First-principles data

Hf$_2$Ta$_3$NbC$_4$ in C2 by PBEsol → energy of formation -0.74 eV per atom
V$_2$Sn in I4/mmm by MS-PBEl → energy of formation -0.14 eV per atom
beta-Nb2C in P-31m by HSE06 → energy of formation -0.65 eV per atom [experiment: Nb2C (β): formation enthalpy = -195 kJ/mol (298.15 K)]
TiV$_2$O$_4$ in Imma by HSE06 → energy of formation -2.86 eV per atom
CuSnAsTe in R3m by PBEsol → energy of formation -0.07 eV per atom
Ba$_2$AuBi in Fm$\bar{3}$m by PET-OMat-S (machine-learned potential) → energy of formation -0.85 eV per atom
ordered VS$_{1.5}$Se$_{0.5}$ in Pm by HSE06+D3(BJ) → energy of formation -1.07 eV per atom
Cu$_2$CdSiS$_2$Te$_2$ in C2 by MS2 (remark: doubtful: it includes the strain energy of another functional's geometry) → energy of formation -0.27 eV per atom